Within r2SCAN+rVV10, a shorted capacitor of wurtzite Al0.67Sc0.33N (0001) between W(110) electrodes (8 cation planes thick, ordered alloy with zigzag chains of the rarer cation, bcc W strained to fit the film, abrupt single-domain model, with 1/3 N added for each outermost cation at its top interface, polarized away from the top interface) (remark: not checked against measurements) is found to have an out-of-plane polarisation at the film centre normalised to the bulk value of 101 %.
Within rev-vdW-DF2, the band of the N-C stretch of CH3 bonded to N (mixed with the rock of CH3 bonded to N; N-C stretch of CH2 bonded to C and N; the 2nd highest in wavenumber of 3 such; one mode per cell) at the reacting site after the step Hf(NEtMe)4 → Hf(NEtMe)3* + NEtMe* on p(2×2) buckled-dimer reconstruction of clean Ge(100) (1.3 nm² cell) (remark: the product may have lower forms) is found to have an average length of the stretching bonds of 1.457 Å.
Within r2SCAN on r2SCAN+rVV10 geometries, the reaction Ta-O + HCl → Ta-Cl + H-O of one molecule with one Ta-O bond in amorphous Ta2O5 (at one 1.89 Å bond picked for a low transition state, with the attacked Ta bonded to 5 O, and the leaving O to 2 Ta at an angle of 160° to the bond) (remark: not checked against measurements; a learned potential made the glass; the search is unsure in glasses with a metal) is found to have an energy of the molecular precursor state relative to the gas-phase molecule plus the empty glass of 0.42 eV.
The nitrogen–vacancy complex (Nᵢ–V(Sc)) in scandium monosilicide (ScSi) (Cmcm, no. 63) was studied in r2SCAN (remark: not checked against measurements; probably only metastable against splitting into two defects), where its ΔE_f relative to the most stable N site (Sc-rich limit set by E_f = 0 for a native defect) equals 5.51 eV, its ΔE_f relative to the most stable N site (Si-rich limit set by E_f = 0 for a native defect) equals 0.91 eV and its defect formation energy relative to the lowest-energy N site, with chemical potentials halfway between their extremes equals 2.70 eV.
Within r2SCAN, a Zn atom (bonded to 4 O; 4.00 Å from the defect) at interstitial H (charge -1; as a hydroxyl; nearest metals Ga at 2.5 Å, Ga at 2.7 Å, Ga at 3.1 Å, Ga at 3.3 Å and Ga at 3.3 Å) in amorphous gallium-zinc oxide (2:1 Ga:Zn) (remark: not checked against measurements; a learned potential made the glass; metals trap two of the electrons; includes a lasting rearrangement of the glass; without the cell's charged background, about 0.2 eV higher per unit of positive charge; with the core hole its sign may differ) is found to have a Zn 1s binding energy shift in the initial-state approximation, relative to the Zn mean in the pristine film of -0.34 eV and a Zn 1s BE shift (initial state only, same atom, defective minus pristine) of -0.42 eV.
Within HSE06 on r2SCAN geometries, an added Mo atom in a-Y₂Si₂O₇ (charge +5, Fermi level at mid-gap, mean over cells' lowest sites) (remark: not checked against measurements; a learned potential made the glass) is found to have a solution energy relative to a free molybdenum atom of -1.31 eV.
Within RPBE on r2SCAN geometries, a cadmium substitutional on aluminum (CdAl) in platinum dialuminide (PtAl₂) (Fm-3m, no. 225) (rich limits set by the pure elements or spontaneous vacancies, ignoring other compounds) (remark: not checked against measurements) is found to have a defect formation energy of dissolved Cd, Pt-rich chemical potentials, bulk Cd reference of -0.04 eV and a defect formation energy of dissolved Cd, Al-rich chemical potentials, bulk Cd reference of 1.28 eV.
the reaction CoH(PF3)2* → CoH(PF3)* + PF3* on Co/Si-terminated CoSi2(110) was studied in RPBE//rev-vdW-DF2, where its activation energy from the adsorbed reactant equals 0.79 eV.
a freestanding (101)-oriented tetragonal ZrO₂ (P42/nmc) thin film with a thickness of 6 cation layers (indexed on a 3.6 × 3.6 × 5.2 Å cell, bare, doped with 2 In for Zr and 1 O vacancy per 45 Å² cell, dopants in the outermost cation layer) was studied in r2SCAN on r2SCAN+rVV10 geometries (remark: not checked against measurements), where its E_sol(In) per In, bixbyite In₂O₃ absorbed, monoclinic ZrO₂ expelled equals 0.095 eV per In and its change in the vacuum level difference across the slab relative to the undoped slab (surface closer to the dopants minus surface farther away) equals -0.09 eV.
Within HSE06 at r2SCAN's lattice, Si on Zr's site next to interstitial O in monoclinic ZrO2 (P21/c) (charge +1, at a 3-fold site of O, C1 symmetry) is found to have a bond length r(O–O) in the defect center of 1.307 Å and an average distance between the defect Si atom and 2 neighboring O atoms of 1.756 Å.
Within r2SCAN, a free-standing 0.55 nm thick (001) film of ZrSi2 (Cmcm) (3 atomic layers, 300 K, current along [1-10]) (remark: not checked against measurements) is found to have a ballistic-limit G/W (chemical potential shift Δμ = -0.2 eV) of 3.63 G₀/nm, a ballistic-limit G/W (chemical potential shift Δμ = -0.1 eV) of 3.63 G₀/nm, a ballistic-limit G/W (chemical potential shift Δμ = +0.1 eV) of 3.46 G₀/nm and a ballistic-limit G/W (chemical potential shift Δμ = +0.2 eV) of 3.08 G₀/nm.
polar orthorhombic (Pca21) HfO₂ with S on 6.25% of the anion sites (stress-free, Hf32O60S4 cell) was studied in HSE06, where its mean static k value at fixed strain equals 23.8, its ε_a at fixed strain (static, long axis) equals 20.4, its κ along b (static, fixed strain) equals 23.8 and its ε_33^S (static, polar axis c) equals 27.3.
F diffusion away from the bulk at the Si-terminated IrSi(011) surface (axes b < a < c, the most weakly bound atom of an adsorbed layer of 5.1 F atoms/nm² (4 per cell), with the others left on the surface, from its most stable site up to 2.15 Å deep to that on the surface) was studied in BEEF-vdW + harmonic transition-state theory on rescaled rev-vdW-DF2 geometries and vibrations (remark: not checked against measurements; a host atom moved far off its site; a lower route may have been missed), where its log₁₀(k/s⁻¹) at 200 °C equals -4.6, its log₁₀(k/s⁻¹) at 300 °C equals -1.6 and its log₁₀(k/s⁻¹) at 400 °C equals 0.5.
The platinum–selenium complex (PtSi–SeSi) in c-silicon (charge 0, spin 1, about C3v symmetry, nucleus: Pt with 3 Si at 2.31 to 2.32 Å and 1 Se at 2.50 Å, part of the defect and with the most spin) was studied in HSE06 (remark: transition-metal guests' couplings missed their lab check; the ground state is unsure; sensitive to the k-mesh; rough, as it's sensitive to the k-mesh; the orbital term is left out, and may be large), where its b(¹⁹⁵Pt) (A_∥ = a_iso + 2b) equals -149 MHz.
Within r2SCAN+rVV10, polar orthorhombic (Pca21) HfO2 with Gd on 6.25% of the cation sites and compensating vacancies on 1.56% of the O sites ((001) film at -3% biaxial strain, one quasi-random Hf30Gd2O63 cell, uniform polarization reversal through the tetragonal structure) (remark: not checked against measurements) is found to have a polarization switching barrier of 74.5 meV per formula unit, an end-point energy difference of the switching path (final minus initial) at fixed dopant arrangement of 30.3 meV per formula unit and a c-axis spontaneous polarization, half the polarization change on switching of 57.2 μC cm⁻².
Within RPBE + harmonic transition-state theory on rescaled rev-vdW-DF2 geometries and vibrations, hydrogen diffusion from below toward the Mo(111) surface (the most weakly bound atom of an adsorbed layer of 15.5 H atoms/nm² (8 per cell), with the others left on the surface, from its most stable site up to 2.15 Å deep to that on the surface, no tunneling) (remark: not checked against measurements; a lower route may have been missed; rough, as the saddle is mainly a motion of other atoms) is found to have a log₁₀(k/s⁻¹) at 200 °C of 11.5, a log₁₀(k/s⁻¹) at 300 °C of 11.8 and a log₁₀(k/s⁻¹) at 400 °C of 12.0.